## monoclinic-phase HfO<sub>2</sub>(-111) without adsorbates, one impact of a neutral 50 eV Ar atom, incident along the normal, on a line that passes 0.80 Å from O 1.2 Å below the top and 1.59 Å from Hf 1.2 Å below the top, slab at 0 K
r2SCAN molecular dynamics results
remark: not checked against measurements; one trajectory, not a mean
relaxed depth of the Ar that stays (below the host's highest atom, negative above it): 2.4 Å
distance from the Ar that stays to the nearest O atom (after relaxing): 2.49 Å
number of the slab's bonds left broken (between the atoms that remain, after relaxing): 6
number of new bonds in the slab (between the atoms that remain, after relaxing): 6

## F/Si(100)-(2×1) (two F per dimer, one on each atom), one impact of a neutral 50 eV Ar atom, incident along the normal, on a line that passes 1.31 Å from Si 2.5 Å below the top and 0.63 Å from Si 3.9 Å below the top, slab at 0 K
r2SCAN molecular dynamics results
remark: not checked against measurements; one trajectory, not a mean
relaxed depth of the Ar that stays (below the host's highest atom, negative above it): 2.5 Å
distance from the Ar that stays to the nearest Si atom (after relaxing): 2.58 Å
number of the slab's bonds left broken (between the atoms that remain, after relaxing): 3
number of new bonds in the slab (between the atoms that remain, after relaxing): 2